First-principles data

We ran r2SCAN+rVV10 on the band of the skeletal bend at CH bonded to two C and Ru (mixed with the bend of CH bonded to two C and Ru; skeletal bend at Ru bonded to five C and two O; the higher in wavenumber of 2 such; one mode per cell) at the reacting site before the step O-Ru(C5H5)* + H2O → O-Ru(OH)* + CpH (earlier: RuCp2 binds at O-H and loses Cp as CpH) on OH-terminated α-cristobalite SiO2(101) with 4.9 single Si-OH groups per nm² (1.6 nm² cell) (remark: not checked against measurements) and found that its integrated IR absorption intensity per cell, polarised along the surface normal is 2.0 km/mol.